Calculated properties

Crystal & System & Method & Remark & net Bader charge of the nitrogen atom in the ground state [e] & Bader atomic charge q(N) in the core-hole final state, hole charge counted [e] & Gain in QTAIM electron population of the adsorbate due to the core hole (exaggerates the charge transfer) \\
\hline
bare a-InGaZnO4 surface & N atom (in C6H16NSi; bonded to 2 C and Si, and to Ga of the surface) of reacted SiH3(NiPr2) (split into C6H16NSi (on Ga and O) and H (on Zn)), coverage 0.86 per nm² & r2SCAN on r2SCAN+rVV10 geometries & one small patch, and a learned potential made the glass; other products may be lower & -1.41 & -1.28 & 0.26 \\